Simulation summary

Task: estimate the LMBJ result for Te incorporated on the Ga sublattice in hexagonal YGaO$_{3}$ (space group P6$_{3}$cm) (1/6 substitution) (remark: doubtful).
Answer: total magnetization of the cell 1 μB

Task: estimate the r2SCAN result for Mo incorporated on the Ni sublattice in L12 MnNi$_{3}$ (space group Pm$\bar{3}$m) (with 8.33% molybdenum) (remark: doubtful).
Answer: total magnetization of the cell 19.06 μB and largest local spin magnetic moment μ$_{spin}$ 3.500 μB

Q: What does r2SCAN give for Rh incorporated on the Ni sublattice in trirutile-type NiTa$_{2}$O$_{6}$ (1/4 substitution) (remark: doubtful: the moment doesn't fit the electron count, so bands are partly filled on this k-mesh)?
A: The total magnetization of the cell is 6.107 μB and the largest local spin magnetic moment μ$_{spin}$ is 1.668 μB.

Q: What does r2SCAN give for vanadium incorporated on the Cr sublattice in monoclinic copper cobalt chromium oxide Cu$_{2}$CoCrO$_{4}$ (space group C2/m) (1/4 substitution)?
A: The total magnetization of the cell is 1 μB and the largest local spin magnetic moment μ$_{spin}$ is 2.492 μB.

Task: estimate the MVS result for Ge substituting for Al in Fe3Al (space group Fm-3m) (1 in 8) (remark: doubtful).
Answer: total magnetization of the cell 61.54 μB

Q: What does HISS give for a neutral vacancy on the Hf sublattice in orthorhombic magnesium manganese hafnium selenide MgMnHfSe$_{4}$ (space group Imma) (simulation box of 28 atoms)?
A: The total magnetization of the cell is 0.564 μB and the largest local spin magnetic moment μ$_{spin}$ is 4.299 μB.

Q: What does PBEsol give for N incorporated on the O sublattice (3-fold site) in monoclinic zinc hafnium oxide Zn$_{2}$HfO$_{4}$ (space group C2/m) (1/20 substitution)?
A: The total magnetization of the cell is 1 μB and the largest local spin magnetic moment μ$_{spin}$ is 0.555 μB.

Q: What does SCAN+rVV10 give for S substituting for Br in a sheet of LaBrI2 (1 in 8)?
A: The total magnetization of the cell is 1 μB.